Calculated properties

When B on Ga's site next to Sc on Ga's site in wurtzite GaN (P63mc) (charge +1, Cs symmetry, local vibrational mode: the 4th highest of 8, mostly of atoms other than the defect's B, in a phonon gap) is calculated with DFT-r2SCAN (remark: its lab check passed, but had no case like this), the harmonic wavenumber shift Δν for ¹⁵N-for-¹⁴N substitution at one nitrogen atom 1.49 Å from the defect's boron is -8.1 cm⁻¹.